We ran vdW-DF3-opt2 on the (100) surface of ScNi2B2C [I4/mmm] (6.7 Å film) and found that its density of states within about 0.2 eV of the Fermi level is 0.574 states/eV per atom.
When tetragonal La4In2O [I4/mmm] is calculated with MVS, the density of states within about 0.2 eV of the Fermi level is 0.585 states/eV per atom.